{"formula": "CsBrF2", "sg": "P6_3/mmc", "xc": "PBEsol", "electron band mass [m₀]": 1.16}
{"formula": "CsOsF6", "sg": "R-3m", "xc": "PBEsol", "remark": "doubtful", "electron band mass [m₀]": 5.19}
{"formula": "HfTi2C3", "sg": "P3m1", "xc": "WC", "electron band mass [m₀]": 0.52}
{"formula": "CaZn3O4", "sg": "R-3m", "xc": "HLE16", "electron band mass [m₀]": 0.34}
{"formula": "FrAgHgS2", "sg": "I-4m2", "xc": "TPSS", "electron band mass [m₀]": 0.13}
{"formula": "Mg4Hg2TeS5", "sg": "P1", "xc": "r2SCAN", "electron band mass [m₀]": 0.25}
{"formula": "Cd2ZnTe3", "sg": "Cmc2_1", "xc": "vdW-DF2", "electron band mass [m₀]": 0.05}
{"formula": "BaSrB2Se5", "sg": "P1", "xc": "r2SCAN", "remark": "doubtful", "electron band mass [m₀]": 1.54}
{"formula": "YHBrI", "sg": "R3m", "xc": "TASK", "electron band mass [m₀]": 1.31}
{"formula": "LuScCCl2", "sg": "P2/m", "xc": "LDA", "electron band mass [m₀]": 0.49}
{"formula": "GaAlSb2", "sg": "I-42d", "xc": "PBEsol", "remark": "doubtful", "electron band mass [m₀]": 0.05}
{"formula": "Mg2Cd2SeS3", "sg": "Pmm2", "xc": "LDA", "electron band mass [m₀]": 0.26}
{"formula": "Sr3AsBr3", "sg": "Pm-3m", "xc": "LDA", "electron band mass [m₀]": 0.39}
{"formula": "ZnB2SiO6", "sg": "R-3", "xc": "r2SCAN", "electron band mass [m₀]": 0.66}
{"formula": "BaGa2SiN4", "sg": "I-42m", "xc": "PBEsol", "remark": "doubtful: the gap is so narrow that the bands may be inverted", "electron band mass [m₀]": 0.14}
{"formula": "Al3GaTe6", "sg": "P1", "xc": "PBEsol", "electron band mass [m₀]": 0.30}